Calculated properties

the reaction Me-amd* + NH3* → HMe-amd* + NH2* on Ir(111), HMe-amd: N,N'-dimethylacetamidine, Me-amd: N,N'-dimethylacetamidinate by harmonic transition-state theory on r²SCAN+rVV10//rev-vdW-DF2 (remark: the same calculation in rev-vdW-DF2 missed its lab check on barriers) -> log10 of the forward rate constant in s⁻¹ (200 °C, per site at unit coverages) 2.5, log10 of the forward rate constant in s⁻¹ (300 °C, per site at unit coverages) 3.9, log10 of the forward rate constant in s⁻¹ (400 °C, per site at unit coverages) 4.8, log10 of the backward rate constant in s⁻¹ (300 °C, per site at unit coverages) 10.1
amorphous In-Ga-Zn oxide (In:Ga:Zn = 1:3:2), O atom (bonded to 2 In and 1 Ga; 3.53 Å from the defect) at interstitial H (charge +1; as a hydroxyl; nearest metals Zn at 2.4 Å, Ga at 2.4 Å, In at 2.7 Å, Zn at 3.1 Å and In at 3.1 Å) by HSE06 on r²SCAN geometries (remark: such values missed their lab check; a learned potential made the glass) -> quadrupole coupling C_Q of ¹⁷O 5.49 MHz
a-InGaZnO$_{4}$ cooled at a rate of 3 × 10¹² K/s, Zn atom (with a share of the trapped electrons; neighbours O at 2.01, 2.07 and 2.07 Å; nearest metal Ga at 2.40 Å; 1.41 Å from the defect) at an O vacancy holding one H (charge -1; as H on metal; the missing O was bonded to 2 In and 1 Zn; nearest metals Zn at 1.4 Å, Ga at 1.5 Å, In at 2.4 Å, Zn at 2.9 Å and Zn at 3.5 Å) by LAK ΔSCF on r²SCAN geometries (remark: not checked against measurements; a learned potential made the glass; metals trap two of the electrons, and in HSE06 such forms are almost never as stable as charge +1; without the cell's charged background, about 0.2 eV higher per unit of positive charge) -> core-level Zn 2p binding-energy shift (relative to its element's mean in the defect-free film) 0.04 eV
decomposition of surface-bound CH$_{2}$NH to CH$_{2}$* and NH* on Ru/Si-terminated CsCl-type RuSi (110) by RPBE//rev-vdW-DF2 -> activation barrier from the adsorbed reactant 1.48 eV, energy of the transition state relative to the gas-phase reactant 1.09 eV